Calculated properties

HfO2 in the polar orthorhombic Pca2_1 structure with Y replacing 6.25% and Ce replacing 3.12% of the cations, charge-balanced by vacancies on 1.56% of the O sites, zero stress, single Hf29Y2CeO63 SQS, lowest-energy unconstrained switching path found, 32 f.u. reversed by HSE06 on r2SCAN+rVV10 geometries (remark: the saddle is unconfirmed) -> theoretical energy band gap (at the transition state) 3.64 eV